{"formula": "Mg2Sc2Zr6C3N7", "sg": "Cmmm", "xc": "phonons alone in r2SCAN, at 300 K", "mean free path of electrons at 300 K in r2SCAN [nm]": 10.9}
{"formula": "Hf3Lu2", "sg": "Cmcm", "xc": "phonons alone in r2SCAN, at 300 K", "mean free path of electrons at 300 K in r2SCAN [nm]": 2.8}